Simulation summary

crystal  space group  case  method  remark  result
YNiSi  P6₃/mmc, hexagonal  -  DFT-LDA  -  calculated band gap 0.00 eV
LiNbSO₆  R3, rhombohedral  -  GGA-PBEsol  doubtful: two programs disagree under PBEsol; without LO-TO splitting  highest zone-center phonon 922 cm-1
ordered Ga₀.₂₅Al₀.₇₅N  P3m1, trigonal  [0001] axis strained uniaxially by -1.2%  r²SCAN  -  lattice constant a 3.133 Å; lattice constant c 9.953 Å; density 4.058 g/cm³; mean distance to the nearest neighbour 1.891 Å; shortest distance from Ga to its first shell of neighbours 1.921 Å; longest distance from Ga to its first shell of neighbours 1.960 Å
antiperovskite Ca₃AuN  -  [001] axis strained uniaxially by -2.4%  PET-MAD-S 1.6 (machine-learned potential)  without LO-TO splitting  highest zone-center phonon 407 cm-1
B₅P₄Sb  Imm2, orthorhombic  -  GFN1-xTB (tight binding)  -  lowest optical phonon at the zone centre (negative if imaginary) 120.2 cm⁻¹
Hf₂Sn  I4/mcm, tetragonal  -  GGA-PBEsol  -  resistivity at 300 K 40.4 μΩ cm
MgBi₄O₈  P-1, triclinic  ε_biax = +2% in the (001) plane  PET-OMAD-S+D3(BJ) (machine-learned potential)  without LO-TO splitting  highest zone-center phonon 528 cm-1
YSeF  P4/nmm, tetragonal  -  SevenNet-l3i5 (machine-learned potential)  without LO-TO splitting  highest zone-center phonon 274 cm-1